DFT results

Within r²SCAN, Cu2RuO3 (Pnna) is found to have a net magnetic moment μ of 0.00 Bohr magnetons per atom.

GaSb3O6 (Cc) (non-spin-polarized) was studied in r²SCAN+U+rVV10, where its formation energy equals -1.62 eV/atom.